Calculated properties

PW91 predicts that the N_C defect (site 1 of 2) in tetragonal Si₅C₃Ge₂ (I-4m2, no. 119) (16.7% N doping) has a DOS within ~0.4 eV of EF of 0.218 states/eV per atom.